Ca3MgIn2 [Cmmm] | r²SCAN | Ca 3d contribution to N(E_F) in states per eV per Ca atom: 0.44 | In 5s contribution to N(E_F) in states per eV per In atom: 0.027 | In 5p contribution to N(E_F) in states per eV per In atom: 0.65
Ti3Mo2In [P4/mmm] | r²SCAN | Ti 3d contribution to N(E_F) in states per eV per Ti atom: 0.76 | Mo 4d contribution to N(E_F) in states per eV per Mo atom: 0.82 | In 5s contribution to N(E_F) in states per eV per In atom: 0.020 | In 5p contribution to N(E_F) in states per eV per In atom: 0.34
Sc3ZrIn4 [Pmma] | r²SCAN | Sc 3d contribution to N(E_F) in states per eV per Sc atom: 0.78 | Zr 4d contribution to N(E_F) in states per eV per Zr atom: 0.81 | In 5s contribution to N(E_F) in states per eV per In atom: 0.019 | In 5p contribution to N(E_F) in states per eV per In atom: 0.18
SrNb6Sn6 [P6/mmm] | r²SCAN | Sr 4d contribution to N(E_F) in states per eV per Sr atom: 0.30 | Nb 4d contribution to N(E_F) in states per eV per Nb atom: 0.67 | Sn 5s contribution to N(E_F) in states per eV per Sn atom: 0.019 | Sn 5p contribution to N(E_F) in states per eV per Sn atom: 0.19